Simulation summary

When Ni6V2O9 (space group R-3) (ion: Cu, by: interstitial, directions: 1) is calculated with a search for hops corrected in HSE06 (with a learned potential, which alone relaxed some or all structures), the lowest barrier to long-range interstitial Cu migration with the HSE06 hybrid functional is 3.19 eV.